Computed values

rock-salt calcium oxide in #225, (110)-plane biaxial strain: +1% by PBEsol0 -> calculated E_gap 5.93 eV; vs experiment: unstrained CaO (Fm-3m): band gap = 7.03 eV
SnSe2 in Pbcn by DFT-r2SCAN -> calculated E_gap 0.00 eV; vs experiment: SnSe2 (phase not stated): band gap = 1.0 eV (single crystal, indirect, forbidden transitions, optical absorption)
cubic NaBaAs in #216, same cell size and shape as NaBaSb by DFT-PBEsol -> calculated E_gap 0.66 eV
orthorhombic Zr4Nb4Sn3Ge in #38 by DFT-r2SCAN -> calculated E_gap 0.00 eV
tetragonal CsF2 in #139, [110], [001] shear strain component = +3.6% by DFT-HSE06 -> calculated E_gap 0.00 eV
Ru5Ge in P-3m1, on the lattice of Fe5Ge by DFT-PBEsol -> calculated E_gap 0.00 eV
monoclinic AlScIn2N4 in #8 by HSE03 -> calculated E_gap 2.48 eV
trigonal HgPbS in #156, same cell size and shape as HgSnS by DFT-HSE06 -> calculated E_gap 0.00 eV
NaCl-type cadmium sulfide, (001)-plane biaxial strain: +2% by SCAN0 -> calculated E_gap 1.95 eV; vs experiment: unstrained CdS (P63mc): band gap = 2.4 eV (295 K)
cubic PdMn7 in #225, (001)-plane biaxial strain: -2% by DFT-HSE06 -> calculated E_gap 0.00 eV
CaAsPN4 in Cc by r2SCAN+D4 -> calculated E_gap 3.54 eV
triclinic BiTeH in #2 by DFT-HSE06 -> calculated E_gap 0.00 eV
cubic cesium hexabromoselenate (Cs2SeBr6) in #225 by WC -> calculated E_gap 1.74 eV
rhombohedral boron monoselenide (BSe) in #166, at a pressure of 1 GPa by HSE06+D3(BJ) -> calculated E_gap 2.34 eV
Ga5P2AsSb2 in R3m, on the lattice of In5P2AsSb2 by DFT-PBEsol -> calculated E_gap 0.00 eV
monoclinic Sn3PbF4Br4 in #8 by rVV10 -> calculated E_gap 2.17 eV
RuBr3 in C2/m by r2SCAN+SOC -> calculated E_gap 0.00 eV
cubic Ni2AgZn in #225, at a pressure of 16 GPa by DFT-PBEsol -> calculated E_gap 0.00 eV
tetragonal GaAl2P2Sb in #119, at a pressure of 1 GPa by DFT-HSE06 -> calculated E_gap 1.60 eV
hexagonal Mg6PdIn2 in #189 by vdW-DF-cx -> calculated E_gap 0.00 eV
stannite Ag2CdSnS4 by HSEsol -> calculated E_gap 1.20 eV
Mo3Ag in Cmmm by vdW-DF3-opt1 -> calculated E_gap 0.00 eV
tetragonal B2CO in #122, at a pressure of 2.5 GPa by DFT-HSE06 -> calculated E_gap 4.22 eV
triclinic PtS2Cl6 in #2, at a pressure of 2 GPa by DD-PBE0 -> calculated E_gap 3.35 eV